Simulation summary

| Compound | Case | Theory | Remark | P.E. w.r.t. the resting slab and a non-interacting projectile [eV] |
|---|---|---|---|---|
| adsorbate-free W(100) | one impact of a neutral 25 eV He atom, incident along the normal, on a line that passes 0.53 Å from W at the top and 1.73 Å from W 1.5 Å below the top, slab at 0 K, at the moment of the greatest force on the projectile | r²SCAN+rVV10 on r²SCAN geometries | not checked against measurements; one trajectory, not a mean | 19.08 |
| structurally rearranged amorphous Si3N4 surface bearing NH2 and NH groups | one impact of a neutral 25 eV Ar atom, incident along the normal, on a line that passes 1.12 Å from N 4.2 Å below the top and 0.41 Å from Si 5.2 Å below the top, slab at 0 K, at the moment of the greatest force on the projectile | r²SCAN | not checked against measurements; one trajectory, not a mean; a learned potential made the glass | 8.36 |
| graphite(0001) | one impact of a neutral 42 eV Ar atom, incident along the normal, aimed at a point 0.1 Å from the middle of the widest gap between the top atoms, on a line that passes 1.32 Å from C at the top and 1.36 Å from C at the top, slab at 0 K, at the moment of the greatest force on the projectile | r²SCAN+rVV10 on r²SCAN geometries | not checked against measurements; one trajectory, not a mean | 21.05 |
| 1L-MoS2 | one impact of a neutral 15 eV Ar atom, incident along the normal, aimed at a point 0.1 Å from the middle of the widest gap between the top atoms, on a line that passes 1.73 Å from S at the top and 1.87 Å from S at the top, slab at 0 K, at the moment of the greatest force on the projectile | PBEsol on r²SCAN geometries | not checked against measurements; one trajectory, not a mean | 7.56 |
| fluorinated m-HfO2(-111) (18.3 F/nm²) | one impact of a neutral 50 eV Ar atom, incident along the normal, on a line that passes 1.14 Å from F 1.0 Å above the top and 1.30 Å from Hf 0.5 Å below the top, slab at 0 K, at the moment of the greatest force on the projectile | r²SCAN+rVV10 on r²SCAN geometries | not checked against measurements; one trajectory, not a mean | 21.61 |
| (2×1)-reconstructed silicon (100) surface with one chlorine atom bonded to each dimer atom | one impact of a neutral 25 eV Ar atom, incident along the normal, on a line that passes 0.51 Å from Cl 1.9 Å above the top and 0.27 Å from Si at the top, slab at 0 K, at the moment of the greatest force on the projectile | r²SCAN+rVV10 on r²SCAN geometries | not checked against measurements; one trajectory, not a mean | 12.12 |
| adsorbate-free Pt(111) | one impact of a neutral 4 eV Xe atom, incident at 45° from the normal, on a line that passes 1.30 Å from Pt at the top and 0.93 Å from Pt at the top, slab at 0 K, at the moment of the greatest force on the projectile | PBEsol on r²SCAN geometries | not checked against measurements; one trajectory, not a mean | 1.22 |
| adsorbate-free Cu(111) | one impact of a neutral 5 eV F atom, incident along the normal, aimed at a point 0.1 Å from the highest Cu atom, on a line that passes 0.10 Å from Cu at the top and 1.36 Å from Cu 2.1 Å below the top, slab at 0 K, at the moment of the greatest force on the projectile | r²SCAN+rVV10 on r²SCAN geometries | not checked against measurements; one trajectory, not a mean | 3.35 |